{"formula": "gaseous SiHFCl2", "case": "name: dichlorofluorosilane", "xc": "binary-encounter-Bethe (BEB) theory on G0W0 levels//ωB97X-D3(BJ)", "remark": "not checked against measurements", "total ionization cross section at an incident electron energy of 200 eV [Å²]": 8.05, "total ionization cross section at an incident electron energy of 500 eV [Å²]": 4.76, "total ionization cross section at an incident electron energy of 1000 eV [Å²]": 2.89}
{"formula": "gaseous CrF4", "case": "name: chromium tetrafluoride", "xc": "binary-encounter-Bethe (BEB) theory on G0W0 levels//ωB97X-D3(BJ)", "remark": "not checked against measurements", "total ionization cross section at an incident electron energy of 200 eV [Å²]": 7.35, "total ionization cross section at an incident electron energy of 500 eV [Å²]": 5.01, "total ionization cross section at an incident electron energy of 1000 eV [Å²]": 3.23}